DFT results

Q: What does MACE-MPA-0 (machine-learned potential) give for ZnPb4Te5 (C2/m, monoclinic)?
A: The lowest zone-center optical phonon frequency (negative if imaginary) is -63.14 1/cm.

Q: What does vdW-DF3-opt2 give for carbon dioxide (CO2) (Pbcn, orthorhombic) (at 8 gigapascals)?
A: The lowest zone-center optical phonon frequency (negative if imaginary) is -40.34 1/cm.

Task: estimate the PET-MAD-S 1.6 (machine-learned potential) result for ordered Cs0.75Rb0.25I (Im-3m, cubic).
Answer: lowest zone-center optical phonon frequency (negative if imaginary) 22.77 1/cm

Task: estimate the rVV10 result for C14H10Br4FeS9 (P-1, triclinic) (at 4 gigapascals).
Answer: lowest zone-center optical phonon frequency (negative if imaginary) 31.54 1/cm

Q: What does PET-OMat-S (machine-learned potential) give for HgIrLi2 (I4/mmm)?
A: The lowest zone-center optical phonon frequency (negative if imaginary) is 82.90 1/cm.

Q: What does PET-OMat-S (machine-learned potential) give for RuNiCo8Ir2 (C2, monoclinic)?
A: The lowest zone-center optical phonon frequency (negative if imaginary) is 107.6 1/cm.

Q: What does PET-OMat-S (machine-learned potential) give for PbAu2Gd (Fm-3m, cubic)?
A: The lowest zone-center optical phonon frequency (negative if imaginary) is 66.64 1/cm.

Q: What does SevenNet-l3i5+D3(BJ) (machine-learned potential) give for ZrS2O6 (P-3m1)?
A: The lowest zone-center optical phonon frequency (negative if imaginary) is -62.43 1/cm.

Task: estimate the PET-MAD-S 1.6 (machine-learned potential) result for TaCs3O2S2 (Imm2, orthorhombic) (remark: doubtful: it relaxed to a cell whose proportions differ from the given one's by over 8%).
Answer: lowest zone-center optical phonon frequency (negative if imaginary) -58.08 1/cm

Q: What does DFT-PBEsol give for dipotassium trisulfide (K2S3) (Cmc2_1, orthorhombic) (uniaxially strained by +2.4% along [100], zero transverse strain)?
A: The lowest zone-center optical phonon frequency (negative if imaginary) is 61.04 1/cm, the ε∞ (isotropic average) is 4.246 and the static refractive index n(0) averaged over directions is 2.061.

Q: What does PET-MAD-S 1.6 (machine-learned potential) give for Bi4AuPd3Sr2 (P-4m2, tetragonal)?
A: The lowest zone-center optical phonon frequency (negative if imaginary) is -37.32 1/cm.

Task: estimate the PET-OMAD-S (machine-learned potential) result for SnInCu (P4mm, tetragonal).
Answer: lowest zone-center optical phonon frequency (negative if imaginary) 12.41 1/cm

Task: estimate the r2SCAN+D3(BJ) result for C16H12N2O8PtS4 (P-1, triclinic) (at 2 gigapascals).
Answer: lowest zone-center optical phonon frequency (negative if imaginary) 64.22 1/cm

Q: What does MACE-MPA-0 (machine-learned potential) give for Al4AuNi7 (Pm, monoclinic)?
A: The lowest zone-center optical phonon frequency (negative if imaginary) is 68.96 1/cm.

Task: estimate the PET-OMat-S (machine-learned potential) result for In2Pt4Ti3ZrSb2 (C2, monoclinic).
Answer: lowest zone-center optical phonon frequency (negative if imaginary) 76.42 1/cm

Q: What does MACE-MPA-0 (machine-learned potential) give for Sc2Ca3O6 (I4/mmm, tetragonal)?
A: The lowest zone-center optical phonon frequency (negative if imaginary) is -110.3 1/cm.

Q: What does DFT-PBEsol give for W2CrTa3C3 (P3m1, trigonal)?
A: The lowest zone-center optical phonon frequency (negative if imaginary) is 57.40 1/cm.

Q: What does DFT-PBEsol give for GaCuPd2 (P4/mmm, tetragonal) (biaxial ε∥ = +0.8%, (001) plane)?
A: The lowest zone-center optical phonon frequency (negative if imaginary) is 110.1 1/cm.

Task: estimate the SevenNet-0 (machine-learned potential) result for CuV2Ge (Ama2, orthorhombic).
Answer: lowest zone-center optical phonon frequency (negative if imaginary) 72.08 1/cm

Q: What does DFT-r2SCAN give for AgSeO3 (P2_1/m, monoclinic)?
A: The lowest zone-center optical phonon frequency (negative if imaginary) is 22.45 1/cm.

Task: estimate the DFT-PBEsol result for Hf2VPb (P4/mmm).
Answer: lowest zone-center optical phonon frequency (negative if imaginary) 91.04 1/cm, reflectance at 589 nm 48.76 %, index of refraction at 193 nm 1.114 and k at 193 nm 2.307

Task: estimate the SevenNet-l3i5 (machine-learned potential) result for AgSc5S8 (F-43m, cubic).
Answer: lowest zone-center optical phonon frequency (negative if imaginary) 75.13 1/cm

Task: estimate the DFT-PBEsol result for PbMgSSe (P-6m2, hexagonal).
Answer: lowest zone-center optical phonon frequency (negative if imaginary) 37.84 1/cm

Task: estimate the DFT-PBEsol result for RuBe4Ge (F-43m, cubic).
Answer: lowest zone-center optical phonon frequency (negative if imaginary) 187.8 1/cm

Q: What does DFT-PBEsol give for FeAcKH6 (P3m1, trigonal)?
A: The lowest zone-center optical phonon frequency (negative if imaginary) is 125.1 1/cm.

Q: What does SevenNet-l3i5 (machine-learned potential) give for Nb2Mg3Se8 (C2/m, monoclinic)?
A: The lowest zone-center optical phonon frequency (negative if imaginary) is 45.82 1/cm.

Task: estimate the DFT-PBEsol result for Sc2GeO5 (C2/c) (+1% uniaxial strain along [010]).
Answer: lowest zone-center optical phonon frequency (negative if imaginary) 93.20 1/cm, ε∞ (isotropic average) 3.992 and static refractive index n(0) averaged over directions 1.998

Task: estimate the PET-OMAD-S+D3(BJ) (machine-learned potential) result for C10H6O6 (C2/c) (at 3 GPa).
Answer: lowest zone-center optical phonon frequency (negative if imaginary) 64.28 1/cm

Q: What does EAM (force field) give for Co3AgCu2 (P3m1)?
A: The lowest zone-center optical phonon frequency (negative if imaginary) is 49.19 1/cm.

Q: What does MACE-MPA-0 (machine-learned potential) give for InCo6Ni (P4/mmm, tetragonal)?
A: The lowest zone-center optical phonon frequency (negative if imaginary) is 67.40 1/cm.

Task: estimate the PET-MAD-S 1.6 (machine-learned potential) result for Pd4MgSr2Sb3 (P-4m2, tetragonal).
Answer: lowest zone-center optical phonon frequency (negative if imaginary) 33.79 1/cm

Task: estimate the rVV10 result for C20H20F6O4PS12 (P-1, triclinic).
Answer: lowest zone-center optical phonon frequency (negative if imaginary) 36.00 1/cm